{"formula": "AlB2-type ZrB2", "case": "ε_[11-20] = +3.6%, uniaxial", "xc": "r2SCAN meta-GGA", "lowest zone-center optical phonon frequency (negative if imaginary) [cm-1]": 429.1}
{"formula": "Cd2SnS3", "sg": "I4/mmm, #139", "xc": "DFT (PBE)", "volume [Å3/atom]": 22.0}
{"formula": "Heusler InCu2Lu", "sg": "Fm-3m, #225", "xc": "DFT (PBE)", "remark": "without LO-TO splitting", "highest Γ-point phonon frequency [cm-1]": 153}
{"formula": "ordered WS0.5Se1.5", "case": "two-dimensional structure, uniaxially strained in-plane by +2%, normal to a shortest lattice vector", "xc": "r2SCAN meta-GGA", "reciprocal of the direction-averaged inverse hole effective mass [m0]": 0.408, "energy relative to the unstrained structure [meV atom⁻¹]": 4.680, "uniaxial stress (tension positive) [N/m]": 2.425}
{"formula": "AlSn3", "sg": "P4/mmm, #123", "case": "using the In3Al cell parameters", "xc": "DFT (PBEsol)", "DOS near E_F (about ±0.2 eV) [states/eV per atom]": 0.562}
{"formula": "Ti5Al2C3", "sg": "R-3m", "case": "+2% biaxial strain in the (0001) plane", "xc": "DFT-LDA", "strain perpendicular to the (0001) plane [%]": -0.964}
{"formula": "V2MnCrO8", "sg": "C2/m, #12", "case": "biaxial ε_∥ = +0.5%, (001) plane", "xc": "MACE-MPA-0 (machine-learned potential)", "volume [Å3/atom]": 12.7}
{"formula": "In2GaAlO6", "sg": "P-6m2", "xc": "r2SCAN+rVV10", "theoretical direct gap E_g,dir [eV]": 3.007}
{"formula": "ordered Ga0.5Al0.5P", "sg": "R3m, #160", "case": "using the GaAlAs2 cell parameters", "xc": "SevenNet-0 (machine-learned potential)", "polycrystalline shear modulus in the Voigt-Reuss-Hill approximation [GPa]": 36.73, "Young's modulus (Voigt–Reuss–Hill average) [GPa]": 84.95, "elastic tensor component C11 [GPa]": 92.48, "elastic tensor component C12 [GPa]": 17.35, "elastic tensor component C13 [GPa]": 14.67, "elastic tensor component C33 [GPa]": 92.60}
{"formula": "Y2TaNO8", "sg": "Cm", "xc": "HSEsol", "theoretical band gap E_g [eV]": 0.76}
{"formula": "orthorhombic Co2P", "case": "biaxial ε_∥ = +2.4%, (100) plane", "xc": "PET-OMat-S (machine-learned potential)", "energy relative to the unstrained structure [meV atom⁻¹]": 10.68, "average of the two in-plane principal stresses (tension taken as positive) [GPa]": 6.568}
{"formula": "rorisite (CaFCl)", "sg": "P4/nmm, #129", "case": "biaxial ε_∥ = +2.4%, (100) plane", "xc": "DFT (PBE)", "remark": "without LO-TO splitting", "highest Γ-point phonon frequency [cm-1]": 324}